With DFT-HSE06, we obtain for the complex formed by a substitutional W impurity at the Hf site and a substitutional Ca impurity at the Hf site (WHf–CaHf) in monoclinic HfO₂ (P2₁/c, monoclinic) (charge +1, spin 1/2, about C1 symmetry, nucleus: W with 7 O at 1.81 to 2.30 Å, part of the defect, 3.76 Å from the atom with the most spin) (remark: transition-metal guests' couplings missed their lab check; this charge is never the stable one; the PAW potential made test molecules' isotropic parts too large; the isotropic part lacks core polarization; in a test radical the isotropic part was over 25% off the all-electron value) an isotropic ¹⁸³W hyperfine coupling a of -0.35 MHz.

Calculations on interstitial W in wurtzite GaN (P63mc) (charge +2, spin 1, about Cs symmetry, nucleus: W with 4 N at 1.96 to 2.54 Å and 1 Ga at 2.38 Å, part of the defect and with the most spin) with PBEsol on HSE06 geometries (remark: transition-metal guests' couplings missed their lab check; much of the isotropic part may be the PAW potential's error; the PAW potential made test molecules' isotropic parts too large; the orbital term is left out, and may be large; the isotropic part lacks core polarization) yield an isotropic ¹⁸³W hyperfine coupling a of 170 MHz.